Calculated properties

With DFT-r2SCAN, we obtain for sodium molybdenum nitride (NaMo3N4) (space group P-3m1, #164) a cell volume per atom of 10.4 Å3/atom.

Calculations on manganese zinc carbide (Mn4ZnC2) (space group Pnma, #62) with DFT-r2SCAN yield an incompressibility of 174 GPa.

With DFT-r2SCAN, we obtain for the (10-14) surface plane of Cu3Zn2Al3 intermetallic (space group R-3m, #166) a γ_surf of 1.11 J/m2.

Calculations on Cr18Si5O33(CH3)5(BO3) (space group P3) with r2SCAN+U+rVV10 yield an energy cost of exfoliation per unit area (ΔE_exf) of 6.2 meV/Å^2.

Calculations on CsTaAs2 (space group C2/c) with r2SCAN+rVV10 yield a calculated E_gap of 0.05 eV.

With r2SCAN+rVV10, we obtain for Sc5Te4Se4 (001) (space group P2/m, #10) a vacuum work function of 6.44 eV.

With DFT-r2SCAN, we obtain for Fe2CoRu intermetallic (space group Fm-3m, #225) a heat of formation of -0.07 eV atom⁻¹.

With DD-RSH-CAM with spin-orbit coupling, we obtain for lithium mercury tin telluride (Li2HgSnTe4) (space group I-4, #82) a calculated E_gap of 1.80 eV.